* Nd3NSe3(100) (Pnma): r2SCAN+rVV10 (remark: 4f levels left out) ionization energy 5.1 eV